tetragonal MgZn2Se3 (I-4m2) was studied in PBEsol, where its CBM effective mass equals 0.12 mₑ.

tetragonal Ta5Mo3 (I4mm) was studied in TM, where its DOS within ~0.4 eV of EF equals 0.900 states/eV per atom.

Within r²SCAN+SOC, a neutral Bi vacancy in Mg4Bi3 (I-43d) (28-atom cell) is found to have a DOS within ~0.4 eV of EF of 0.257 states/eV per atom.

Within vdW-DF2, monoclinic NiPt7Al4 (Pm) (remark: doubtful: it includes the strain energy of another functional's geometry) is found to have a formation enthalpy of -0.7 eV/atom.

As measured, In (I4/mmm) has a mean surface energy of 0.63 J/m² (generally measured just below melting point). the (001) cubic In surface (P4_132) (8.1 Å film) was studied in r²SCAN, where its surface energy equals 0.3 J/m².

Zr6N5 (C2/m) was studied in PBEsol, where its formation enthalpy equals -1.8 eV/atom.

Within HISS, tetragonal Hf5Rh4Cu (P4/mmm) is found to have a theoretical bandgap of 0.0 eV.

monoclinic AuAsTe (C2/m) was studied in optB86b-vdW, where its theoretical bandgap equals 0.0 eV.

Within LDA, the (110) tetragonal CaSiN2 surface (I-42d) (7.4 Å film) (remark: doubtful: it includes the strain energy of another functional's geometry) is found to have a surface energy of 1.9 J/m².

Experimentally, bulk BiSBr (SbSI type, Pnma) has a band gap of 1.88 eV. Within HISS, a two-dimensional (2D) nanosheet of monoclinic BiSBr (P2_1/m) (1 layer) is found to have a theoretical bandgap of 2.6 eV.

Within HSE06, the neutral Li interstitial (Li_{i}) in trigonal MgCdHg2Se4 (P3m1) (32-atom cell) is found to have a theoretical maximum gap around the Fermi energy of 0.657 eV and a theoretical gap between the highest occupied and lowest unoccupied levels of 0.000 eV.

Within PET-OMAD-S (machine-learned potential), monoclinic Ca2Ag3AuSi2S8 (P2) is found to have a formation enthalpy of -0.8 eV/atom.